According to DFT (PBEsol), Li2IrO3 (lithium iridate) (C2/m) (+3% [001] uniaxial strain) has an atomic volume of 13 A^3/atom.